r2SCAN meta-GGA predicts that Y<sub>3</sub>Ni<sub>4</sub>Sn<sub>4</sub> in #71 has a heat of formation of -0.53 eV atom⁻¹.

r2SCAN meta-GGA predicts that Zn16Al13 in I-43m has a heat of formation of 0.10 eV atom⁻¹.